rMS-RPBEl gives orthorhombic SRO a density of electronic states g(E) within roughly 0.4 eV on either side of the Fermi level of 0.823 states/eV per atom.
LDA gives BaV3O8 (C2/m) (+2% biaxial strain in the (001) plane) (remark: doubtful: the average over energy may be far from the value at the Fermi level itself, and can even change the other way) a density of electronic states g(E) within roughly 0.4 eV on either side of the Fermi level of 0.320 states/eV per atom.
r2SCAN+D3(BJ) gives Mo3PtS7Te (Pm) (ε = +2.4% along [100], all other strain components zero) (remark: doubtful: the average over energy may be far from the value at the Fermi level itself, and can even change the other way) a density of electronic states g(E) within roughly 0.4 eV on either side of the Fermi level of 0.147 states/eV per atom.
PBEsol gives Mg4Rh8Al3Si (Pm-3m) (remark: doubtful) a density of electronic states g(E) within roughly 0.4 eV on either side of the Fermi level of 0.264 states/eV per atom.
PBEsol gives MnFe11Ir4 (Pm-3m) ((001) in-plane biaxial strain of +0.8%) a density of electronic states g(E) within roughly 0.4 eV on either side of the Fermi level of 0.993 states/eV per atom, a spin polarization P close to the Fermi level of 8.69 %, a largest local spin magnetic moment μ_spin of 2.589 Bohr magnetons, a strain-induced change in total energy of 1.224 meV atom⁻¹ and a mean biaxial stress (tension positive) of 2.159 GPa.
r2SCAN+rVV10 predicts that IrWO4 (I4_1md) (uniaxial [100] strain of +1.6%) has a density of electronic states g(E) within roughly 0.4 eV on either side of the Fermi level of 0.496 states/eV per atom.
PBEsol gives La4Ni6Au2SiGe7 (I-42m) a density of electronic states g(E) within roughly 0.4 eV on either side of the Fermi level of 0.564 states/eV per atom.
PBEsol predicts that Ta4BC (P4/mbm) has a density of electronic states g(E) within roughly 0.4 eV on either side of the Fermi level of 0.453 states/eV per atom, a G_Hill of 172.7 GPa, a VRH-averaged elastic modulus E of 428.1 GPa, a C11 of 547.1 GPa, a C12 of 120.6 GPa and a C13 of 170.0 GPa.
LDA gives C18H8N4Te2 (C2/m) a density of electronic states g(E) within roughly 0.4 eV on either side of the Fermi level of 0.168 states/eV per atom.
OFR2 predicts that Pt2PdSe6 (P-31m) (ordered P-31m structure with 67% unlike-atom pairs) has a density of electronic states g(E) within roughly 0.4 eV on either side of the Fermi level of 0.293 states/eV per atom.
MVS gives Sc3MoHf3N8 (R-3m) a density of electronic states g(E) within roughly 0.4 eV on either side of the Fermi level of 0.329 states/eV per atom.
PBEsol gives NiPtSi4 (P2_12_12) (in the NiPtGe4 lattice) a density of electronic states g(E) within roughly 0.4 eV on either side of the Fermi level of 0.391 states/eV per atom, a G_Hill of 53.71 GPa, a VRH-averaged elastic modulus E of 133.6 GPa, a Poisson's ratio (Hill) of 0.244, a longitudinal sound velocity vl (polycrystalline) of 5.058 km/s and a S-wave velocity of the polycrystalline material of 2.944 km/s.
rev-vdW-DF2 gives InGa5N5As (P3m1) a density of electronic states g(E) within roughly 0.4 eV on either side of the Fermi level of 0.122 states/eV per atom.
r2SCAN predicts that copper aluminate spinel (ε = +1% along [111], all other strain components zero) (remark: doubtful: the cells may be in different spin or electronic states, so their differences needn't come from the stated change) has a density of electronic states g(E) within roughly 0.4 eV on either side of the Fermi level of 0.372 states/eV per atom, a spin polarization P close to the Fermi level of -95.47 % and a largest local spin magnetic moment μ_spin of 0.682 Bohr magnetons.
PBEsol+SOC gives Ta2Cr2AlC3 (P63/mmc) a density of electronic states g(E) within roughly 0.4 eV on either side of the Fermi level of 0.515 states/eV per atom, a largest local spin magnetic moment μ_spin of 0.704 Bohr magnetons and a maximum absolute site-resolved orbital moment m_orb of 0.003 Bohr magnetons.
GFN1-xTB (tight binding) predicts that PbGe14Si (P3m1) (at 3 GPa) has a density of electronic states g(E) within roughly 0.4 eV on either side of the Fermi level of 0.110 states/eV per atom.
SOGGA predicts that triclinic copper tungstate (P-1) (uniaxial [001] strain of +2%) has a density of electronic states g(E) within roughly 0.4 eV on either side of the Fermi level of 0.368 states/eV per atom, a strain-induced change in total energy of 0.768 meV atom⁻¹ and a stress along the uniaxial loading direction (positive for tension) of 1.463 GPa.
HLE17 predicts that WTiSn2Se8 (C2/m) ((001) in-plane biaxial strain of +1%) (remark: doubtful: the average over energy may be far from the value at the Fermi level itself, and can even change the other way) has a density of electronic states g(E) within roughly 0.4 eV on either side of the Fermi level of 0.512 states/eV per atom.
rVV10 predicts that Co2AlSi (Fm-3m) (antiferromagnetic order between adjacent (110) planes) has a density of electronic states g(E) within roughly 0.4 eV on either side of the Fermi level of 0.772 states/eV per atom, a largest local spin magnetic moment μ_spin of 0.000 Bohr magnetons and a total energy with respect to the ferromagnetically initialised solution of 51.60 meV per Co atom.
r2SCAN+rVV10 gives C4H2N2Se4 (P21/c) (at 4.5 GPa) a density of electronic states g(E) within roughly 0.4 eV on either side of the Fermi level of 0.249 states/eV per atom.
r2SCAN gives Mo3AlC2 (P6_3/mmc) (in the Mo3GaC2 lattice) a density of electronic states g(E) within roughly 0.4 eV on either side of the Fermi level of 0.689 states/eV per atom, a G_Hill of 113.1 GPa, a VRH-averaged elastic modulus E of 292.1 GPa, a C11 of 366.9 GPa, a C12 of 160.5 GPa and a C13 of 165.6 GPa.
BLYP gives Ba2Mg6PbSi2 (Cm) a density of electronic states g(E) within roughly 0.4 eV on either side of the Fermi level of 0.371 states/eV per atom.
PBEsol predicts that CaY3Al8 (R3m) ((0001)-plane biaxial strain: -3%, cell clamped out of plane) has a density of electronic states g(E) within roughly 0.4 eV on either side of the Fermi level of 0.532 states/eV per atom, a strain-induced change in total energy of 23.19 meV atom⁻¹ and a mean biaxial stress (tension positive) of -6.617 GPa.
BEEF-vdW predicts that Fe6GaAl5 (Cmmm) (spin-unpolarized) has a density of electronic states g(E) within roughly 0.4 eV on either side of the Fermi level of 1.480 states/eV per atom and an energy relative to the ferromagnetically initialized state of 41.54 meV per Fe atom.